Crystal	Functional	Valence-band offset (film minus the substrate) [eV]	Conduction-band offset (film minus the substrate) [eV]
rhombohedral MgAl2Se4 (0001)/tetragonal Na2HgO2 (001) interface	r²SCAN+rVV10 with HSE06 band edges	-0.54	-1.37